Relaxed structures from a DFT study of Be on Al's site in Ga3AlP4 (P-43m)

They can include metastable forms and reference structures, such as a clean host or a free molecule. Learned potentials proposed many of the starting structures, and made any amorphous part.

A periodic cell (Al5BeGa18P24, charge -1), relaxed in r2SCAN with forces of up to 0.23 eV/Å left:
48
Lattice="-5.4595 -5.4595 5.4595 -5.4595 5.4595 5.4595 -5.4595 0 -10.9189" pbc="T T T"
Ga -8.149 -0.024 -8.228
P -6.841 1.38 -6.827
Be -10.918 -5.455 -5.458
Al -5.474 0.007 -5.461
Ga -8.232 2.769 -5.491
Ga -8.238 -2.77 -5.446
P -9.649 -4.183 -4.189
P -6.842 -1.378 -4.105
P -9.559 1.376 -4.097
P -4.087 1.357 -4.083
Ga -10.906 -2.77 -2.776
Ga -10.952 2.771 -2.771
Ga -5.461 -2.72 -2.726
Ga -8.194 0.002 -2.735
Ga -2.687 0.031 -2.686
P -9.563 -1.378 -1.382
P -4.084 -1.359 -1.361
P -12.291 1.381 -1.384
P -6.823 1.365 -1.36
P -9.564 4.101 -1.372
Ga -8.191 -2.728 -0.001
Al -10.931 0.003 -0.02
Al -5.447 0.004 0.018
Ga -8.19 2.746 0
P -1.267 -1.265 1.267
P -12.296 -1.359 1.359
P -6.815 -1.378 1.378
P -9.557 1.365 1.359
P -4.087 1.383 1.382
P -6.819 4.103 1.374
Ga -10.919 -2.72 2.724
Ga -13.696 0.027 2.686
Ga -8.184 0.003 2.732
Ga -5.474 -2.77 2.773
Ga -5.429 2.771 2.768
P -9.54 -1.375 4.102
P -4.085 -1.359 4.083
P -12.295 1.358 4.079
P -6.823 1.378 4.096
P -6.727 -4.184 4.188
Ga -8.143 -2.77 5.44
Al -10.911 0.007 5.459
Al -5.462 -0.003 5.459
Ga -8.149 2.771 5.49
P -6.838 -1.362 6.834
P -9.542 1.379 6.822
Ga -8.231 -0.024 8.223
P -9.65 -1.267 9.648

A periodic cell (Al5BeGa18P24, charge +1), relaxed in r2SCAN with forces of up to 0.16 eV/Å left:
48
Lattice="-5.4595 -5.4595 5.4595 -5.4595 5.4595 5.4595 -5.4595 0 -10.9189" pbc="T T T"
P -6.902 1.362 -6.799
Ga -8.149 -2.795 -5.557
Al -5.467 -0.01 -5.468
Al -10.899 -0.002 -5.432
Ga -8.165 2.822 -5.365
P -9.395 -4.597 -4.605
P -6.844 -1.411 -4.132
P -4.086 1.33 -4.098
P -9.535 1.39 -4.109
Ga -8.164 0.005 -2.778
Ga -10.885 2.817 -2.815
Ga -2.749 0.011 -2.678
Ga -5.393 2.681 -2.704
Ga -11.143 -2.579 -2.573
Ga -13.648 0.12 -2.645
P -9.506 -1.397 -1.41
P -4.119 -1.379 -1.362
P -12.145 1.427 -1.434
P -6.822 1.355 -1.372
P -9.54 4.132 -1.406
P -14.889 -0.8 -0.801
Ga -8.182 -2.774 -0.004
Al -10.872 0.004 -0.029
Al -5.494 -0.03 0.004
Be -0.352 0.012 0.007
Ga -8.214 2.731 -0.045
P -1.378 -1.293 1.321
P -12.136 -1.405 1.394
P -6.839 -1.4 1.379
P -9.534 1.368 1.356
P -4.101 1.355 1.382
P -6.864 4.133 1.353
Ga -5.736 2.514 2.533
Ga -13.582 -0.072 2.656
Ga -8.209 -0.029 2.724
Ga -2.768 -0.048 2.742
Ga -10.924 2.722 2.714
Ga -5.509 -2.775 2.777
P -9.554 -1.376 4.116
P -4.126 -1.397 4.111
P -12.294 1.35 4.051
P -6.838 -4.139 4.162
P -6.869 1.344 4.158
Al -10.917 0.006 5.445
Ga -8.2 -2.744 5.451
Ga -8.223 2.765 5.509
P -6.901 -1.328 6.839
P -9.58 1.371 6.845

A periodic cell (Al11BeGa36P48, charge -1), relaxed in r2SCAN:
96
Lattice="5.4595 10.9189 5.4595 5.4595 5.4595 -10.9189 -5.4595 10.9189 -5.4595" pbc="T T T"
P 1.364 15.013 -12.295
Ga 2.725 13.648 -10.927
Al 0.002 16.372 -10.928
Ga 2.732 19.109 -10.926
Be 5.46 27.285 -10.915
P 4.094 9.547 -9.555
P 1.362 12.283 -9.557
P -1.364 15.014 -9.558
P 4.094 15.01 -9.556
P 1.363 17.744 -9.559
P 4.097 20.471 -9.555
Ga 5.482 8.145 -8.23
Ga 2.731 10.912 -8.193
Ga -0.008 13.642 -8.185
Ga 5.467 13.649 -8.186
Ga 2.732 16.378 -8.19
Ga 5.467 19.107 -8.186
Ga 2.733 21.843 -8.19
Ga 5.436 24.602 -8.228
P 4.098 6.82 -6.829
P 6.821 9.542 -6.843
P 1.361 9.555 -6.824
P -1.368 12.279 -6.82
P 4.097 12.281 -6.825
P 1.361 15.017 -6.824
P 6.833 15.011 -6.824
P 4.097 17.741 -6.82
P 1.365 20.474 -6.828
P 6.838 20.463 -6.818
P 4.104 23.208 -6.831
Ga 2.733 8.183 -5.467
Al -0.008 10.913 -5.457
Al 5.472 10.913 -5.468
Ga 2.73 13.647 -5.461
Al 5.47 16.371 -5.459
Ga 2.729 19.105 -5.453
Ga 8.23 19.064 -5.481
Al 5.458 21.828 -5.46
Ga -2.771 13.604 -5.438
Ga 8.233 13.685 -5.435
Al -0.009 16.372 -5.447
P -4.185 12.197 -4.185
P 9.638 15.097 -4.178
P 1.362 6.824 -4.098
P -1.375 9.554 -4.096
P 4.095 9.558 -4.098
P 1.361 12.284 -4.097
P 6.833 12.291 -4.106
P -1.384 15.001 -4.098
P 4.092 15.015 -4.095
P 6.828 17.739 -4.098
P 1.354 17.75 -4.086
P 4.082 20.478 -4.083
Ga -2.77 10.943 -2.77
Ga 8.23 16.354 -2.769
Ga 2.726 5.453 -2.728
Ga -0.009 8.189 -2.735
Ga 5.458 8.187 -2.729
Ga 2.729 10.919 -2.727
Ga -0.007 13.649 -2.728
Ga 5.466 13.646 -2.731
Ga -2.724 16.381 -2.723
Ga 2.729 16.383 -2.726
Ga 0.025 19.144 -2.686
Ga 5.46 19.099 -2.734
Ga 2.691 21.814 -2.688
P 1.364 4.088 -1.366
P -1.363 6.818 -1.364
P 4.094 6.821 -1.362
P 1.363 9.55 -1.366
P -1.371 12.276 -1.372
P 4.1 12.281 -1.362
P 1.364 15.011 -1.363
P 6.836 15.019 -1.378
P -1.36 17.748 -1.361
P 4.089 17.749 -1.356
P 1.282 20.557 -1.281
Al -0.001 5.446 0
Ga 2.733 8.19 0.008
Al 0.002 10.918 0.002
Al 5.46 10.912 0.011
Ga 2.732 13.647 0.007
Ga 8.185 13.64 0
Al 0.002 16.382 0.001
Al 5.459 16.369 -0.001
Ga 2.691 19.143 -0.025
P 1.361 6.82 1.36
P 4.095 9.552 1.374
P 1.374 12.277 1.374
P 6.822 12.281 1.368
P 4.101 15.003 1.378
P 1.361 17.75 1.36
Ga 2.723 16.379 2.723
Ga 2.773 10.941 2.773
Ga 5.437 13.605 2.771
P 4.186 12.196 4.186

A periodic cell (Al5BeGa18P24, charge -1), relaxed in HSE06 with forces of up to 0.14 eV/Å left:
48
Lattice="-5.4595 -5.4595 5.4595 -5.4595 5.4595 5.4595 -5.4595 0 -10.9189" pbc="T T T"
Ga -8.149 -0.024 -8.228
P -6.841 1.38 -6.827
Be -10.918 -5.455 -5.458
Al -5.474 0.007 -5.461
Ga -8.232 2.769 -5.491
Ga -8.238 -2.77 -5.446
P -9.649 -4.183 -4.189
P -6.842 -1.378 -4.105
P -9.559 1.376 -4.097
P -4.087 1.357 -4.083
Ga -10.906 -2.77 -2.776
Ga -10.952 2.771 -2.771
Ga -5.461 -2.72 -2.726
Ga -8.194 0.002 -2.735
Ga -2.687 0.031 -2.686
P -9.563 -1.378 -1.382
P -4.084 -1.359 -1.361
P -12.291 1.381 -1.384
P -6.823 1.365 -1.36
P -9.564 4.101 -1.372
Ga -8.191 -2.728 -0.001
Al -10.931 0.003 -0.02
Al -5.447 0.004 0.018
Ga -8.19 2.746 0
P -1.267 -1.265 1.267
P -12.296 -1.359 1.359
P -6.815 -1.378 1.378
P -9.557 1.365 1.359
P -4.087 1.383 1.382
P -6.819 4.103 1.374
Ga -10.919 -2.72 2.724
Ga -13.696 0.027 2.686
Ga -8.184 0.003 2.732
Ga -5.474 -2.77 2.773
Ga -5.429 2.771 2.768
P -9.54 -1.375 4.102
P -4.085 -1.359 4.083
P -12.295 1.358 4.079
P -6.823 1.378 4.096
P -6.727 -4.184 4.188
Ga -8.143 -2.77 5.44
Al -10.911 0.007 5.459
Al -5.462 -0.003 5.459
Ga -8.149 2.771 5.49
P -6.838 -1.362 6.834
P -9.542 1.379 6.822
Ga -8.231 -0.024 8.223
P -9.65 -1.267 9.648

A periodic cell (Al5BeGa18P24, net moment 1 μB), relaxed in HSE06 with forces of up to 0.12 eV/Å left:
48
Lattice="-5.4595 -5.4595 5.4595 -5.4595 5.4595 5.4595 -5.4595 0 -10.9189" pbc="T T T"
P -6.849 1.381 -6.825
Al -5.48 0 -5.459
Ga -8.244 2.759 -5.493
Ga -8.24 -2.778 -5.446
P -9.66 -4.181 -4.196
P -6.849 -1.377 -4.103
P -9.565 1.375 -4.094
P -4.09 1.358 -4.08
Ga -10.919 -2.78 -2.777
Ga -10.962 2.755 -2.772
Ga -5.466 -2.732 -2.729
Ga -8.202 -0.009 -2.732
Ga -2.696 0.013 -2.684
Ga -5.469 2.727 -2.737
P -6.845 -4.102 -1.386
P -9.573 -1.38 -1.382
P -4.096 -1.359 -1.356
P -12.304 1.379 -1.387
P -6.83 1.365 -1.361
P -9.574 4.102 -1.375
Ga -8.197 -2.738 -0.004
Al -10.938 -0.003 -0.024
Al -5.456 -0.001 0.023
Ga -8.198 2.738 -0.002
P -1.28 -1.266 1.271
P -12.303 -1.36 1.354
P -6.824 -1.381 1.38
P -9.564 1.364 1.358
P -4.094 1.382 1.384
P -6.825 4.104 1.374
Ga -13.703 0.011 2.681
Ga -8.194 -0.007 2.731
Ga -2.699 -0.033 2.697
Ga -5.48 -2.778 2.772
Ga -5.44 2.755 2.768
P -9.547 -1.378 4.1
P -4.094 -1.361 4.085
P -6.832 1.374 4.098
P -6.736 -4.179 4.192
P -4.208 4.194 4.191
Ga -8.153 -2.776 5.446
Al -10.916 -0.002 5.455
Al -5.467 -0.009 5.462
Ga -8.157 2.756 5.491
Be -5.48 5.441 5.455
P -6.846 -1.359 6.836
P -9.552 1.379 6.822
Ga -8.246 -0.036 8.224

A periodic cell (Al5BeGa18P24, charge +1), relaxed in HSE06 with forces of up to 0.22 eV/Å left:
48
Lattice="-5.4595 -5.4595 5.4595 -5.4595 5.4595 5.4595 -5.4595 0 -10.9189" pbc="T T T"
P -6.908 1.352 -6.797
Ga -8.147 -2.804 -5.561
Al -5.472 -0.013 -5.463
Al -10.896 -0.001 -5.436
Ga -8.161 2.824 -5.367
P -9.395 -4.606 -4.612
P -6.854 -1.414 -4.136
P -4.088 1.32 -4.098
P -9.532 1.389 -4.117
Ga -8.169 0.002 -2.779
Ga -10.871 2.826 -2.818
Ga -2.744 0.011 -2.676
Ga -5.394 2.667 -2.694
Ga -13.648 0.127 -2.642
Ga -11.164 -2.558 -2.548
P -9.504 -1.397 -1.4
P -4.122 -1.38 -1.368
P -6.83 1.343 -1.36
P -12.132 1.431 -1.442
P -9.535 4.144 -1.401
P -14.88 -0.792 -0.791
Ga -8.18 -2.781 0.001
Al -10.877 0.004 -0.028
Al -5.484 -0.03 0.004
Be -0.349 0.011 0.006
Ga -8.215 2.737 -0.042
P -1.372 -1.293 1.321
P -12.126 -1.413 1.398
P -6.839 -1.393 1.372
P -9.535 1.362 1.352
P -4.097 1.362 1.379
P -6.859 4.138 1.351
Ga -5.748 2.504 2.528
Ga -13.579 -0.072 2.648
Ga -2.773 -0.055 2.736
Ga -8.21 -0.03 2.725
Ga -10.925 2.724 2.705
Ga -5.509 -2.769 2.772
P -12.296 1.351 4.044
P -9.557 -1.375 4.116
P -4.125 -1.401 4.116
P -6.83 -4.138 4.16
P -6.878 1.345 4.17
Ga -8.195 -2.74 5.446
Al -10.92 0.009 5.439
Ga -8.23 2.773 5.516
P -6.901 -1.317 6.838
P -9.586 1.365 6.843

A periodic cell (Al5BeGa18P24, charge -1), relaxed in DD-RSH-CAM with forces of up to 0.18 eV/Å left:
48
Lattice="-5.4595 -5.4595 5.4595 -5.4595 5.4595 5.4595 -5.4595 0 -10.9189" pbc="T T T"
P -6.835 1.374 -6.822
Be -10.919 -5.454 -5.457
Al -5.474 0.008 -5.46
Ga -8.232 2.768 -5.492
Ga -8.238 -2.771 -5.447
P -9.654 -4.189 -4.194
P -6.836 -1.373 -4.111
P -9.564 1.371 -4.102
P -4.093 1.352 -4.088
Ga -10.905 -2.77 -2.776
Ga -10.952 2.771 -2.771
Ga -5.461 -2.72 -2.727
Ga -8.194 0.002 -2.736
Ga -2.687 0.03 -2.686
P -9.569 -1.372 -1.376
P -4.091 -1.353 -1.354
P -12.285 1.375 -1.379
P -6.817 1.359 -1.355
P -9.57 4.107 -1.366
Ga -8.191 -2.729 -0.001
Al -10.931 0.004 -0.019
Al -5.448 0.005 0.019
Ga -8.19 2.746 -0.001
P -1.261 -1.26 1.261
P -12.29 -1.353 1.353
P -6.81 -1.373 1.372
P -9.563 1.36 1.354
P -4.093 1.377 1.377
P -6.814 4.108 1.368
Ga -10.919 -2.72 2.724
Ga -13.696 0.026 2.686
Ga -8.184 0.002 2.732
Ga -2.69 -0.025 2.691
Ga -5.473 -2.769 2.773
Ga -5.428 2.772 2.768
P -9.546 -1.369 4.108
P -4.091 -1.353 4.089
P -12.29 1.353 4.084
P -6.817 1.372 4.101
P -6.721 -4.189 4.193
Ga -8.143 -2.77 5.439
Al -10.911 0.008 5.459
Al -5.462 -0.002 5.459
Ga -8.149 2.77 5.49
P -6.832 -1.356 6.828
P -9.547 1.374 6.817
Ga -8.231 -0.025 8.223
P -9.656 -1.261 9.655

A periodic cell (Al5BeGa18P24, net moment 1 μB), relaxed in DD-RSH-CAM with forces of up to 0.15 eV/Å left:
48
Lattice="-5.4595 -5.4595 5.4595 -5.4595 5.4595 5.4595 -5.4595 0 -10.9189" pbc="T T T"
P -6.843 1.376 -6.82
Al -5.481 0.001 -5.458
Ga -8.244 2.758 -5.493
Ga -8.24 -2.778 -5.447
P -9.666 -4.187 -4.201
P -6.844 -1.372 -4.109
P -9.57 1.369 -4.1
P -4.095 1.352 -4.085
Ga -10.919 -2.78 -2.777
Ga -10.962 2.756 -2.772
Ga -5.466 -2.731 -2.729
Ga -8.202 -0.01 -2.732
Ga -2.696 0.013 -2.684
Ga -5.469 2.728 -2.737
P -9.579 -1.374 -1.376
P -12.298 1.374 -1.382
P -6.825 1.36 -1.356
P -9.58 4.108 -1.368
P -4.102 -1.353 -1.349
Ga -8.197 -2.739 -0.004
Al -10.938 -0.002 -0.023
Al -5.456 0 0.024
Ga -8.198 2.737 -0.002
P -12.297 -1.354 1.348
P -1.274 -1.261 1.265
P -6.819 -1.375 1.374
P -9.569 1.359 1.353
P -4.099 1.377 1.379
P -6.819 4.109 1.368
Ga -13.703 0.01 2.681
Ga -8.194 -0.008 2.731
Ga -2.7 -0.034 2.697
Ga -5.48 -2.778 2.772
Ga -5.439 2.755 2.768
P -9.553 -1.372 4.106
P -4.1 -1.355 4.092
P -12.299 1.352 4.078
P -6.826 1.369 4.103
P -6.73 -4.185 4.197
P -4.214 4.2 4.197
Ga -8.153 -2.776 5.445
Al -10.917 -0.001 5.455
Al -5.468 -0.008 5.462
Ga -8.157 2.755 5.49
Be -5.481 5.442 5.455
P -6.84 -1.353 6.83
P -9.558 1.374 6.817
Ga -8.246 -0.036 8.224

A periodic cell (Al5BeGa18P24, charge +1), relaxed in DD-RSH-CAM with forces of up to 0.11 eV/Å left:
48
Lattice="-5.4595 -5.4595 5.4595 -5.4595 5.4595 5.4595 -5.4595 0 -10.9189" pbc="T T T"
P -6.901 1.348 -6.8
Ga -8.151 -2.807 -5.559
Al -5.473 -0.013 -5.463
Al -10.895 -0.002 -5.434
Ga -8.164 2.824 -5.376
P -9.41 -4.61 -4.616
P -6.853 -1.412 -4.14
P -4.091 1.317 -4.102
P -9.534 1.388 -4.121
Ga -8.169 0.003 -2.781
Ga -10.872 2.827 -2.817
Ga -2.746 0.012 -2.674
Ga -5.396 2.667 -2.694
Ga -11.147 -2.575 -2.565
Ga -13.651 0.119 -2.642
P -9.504 -1.397 -1.402
P -4.126 -1.377 -1.364
P -6.829 1.342 -1.355
P -12.131 1.425 -1.439
P -9.538 4.149 -1.398
P -14.898 -0.791 -0.79
Ga -8.18 -2.781 0.001
Al -10.873 0.002 -0.03
Al -5.482 -0.027 0.007
Be -0.36 0.011 0.006
Ga -8.212 2.742 -0.038
P -1.372 -1.291 1.32
P -9.535 1.36 1.349
P -12.126 -1.409 1.392
P -6.836 -1.389 1.37
P -4.096 1.361 1.379
P -6.851 4.144 1.354
Ga -5.734 2.515 2.54
Ga -13.583 -0.068 2.646
Ga -2.774 -0.057 2.739
Ga -8.205 -0.026 2.728
Ga -10.924 2.724 2.704
Ga -5.509 -2.77 2.772
P -12.294 1.349 4.046
P -9.559 -1.371 4.117
P -4.129 -1.4 4.121
P -6.829 -4.139 4.162
P -6.871 1.347 4.178
Ga -8.195 -2.739 5.446
Al -10.92 0.01 5.437
Ga -8.232 2.773 5.518
P -6.894 -1.319 6.836
P -9.588 1.359 6.841
